Formula & Space group & System & Functional & Result \\
\hline
AlPt3 & P4/mbm, tetragonal & Rh dopant on an Al site, 1 out of 8 & DFT-r2SCAN & cell parameter a 5.509 Å; cell length c 7.784 Å; avg. dopant–NN distance (10 neighbors) 2.764 Å; ΔV/V (per-atom volumes) 0.117 % \\
AuLa3S6(110) & P-1, triclinic & 7.1 Å thick & DFT-HSE06 & ionization potential 5.9 eV \\